DFT-PBE gives cubic CrSe$_{2}$ in Fd-3m a magnetic moment of 0.74 Bohr magnetons per atom.
PBE+D3(BJ) gives trigonal VHfTaSe$_{6}$ in P3m1 (+3% (0001) biaxial strain) a magnetic moment of 0.13 Bohr magnetons per atom.
DFT (LDA) gives orthorhombic Fe$_{5}$Co$_{6}$Pt in Pmmm (+3.6% shear deformation between [100] and [001]) a magnetic moment of 1.89 Bohr magnetons per atom.
PBE+U gives orthorhombic Eu$_{3}$CrB$_{7}$ in Cmcm a magnetic moment of 1.78 Bohr magnetons per atom.